DFT (r2SCAN) run on HfPdAuIn in #44 finished: cell volume per atom = 18.3 Å3/atom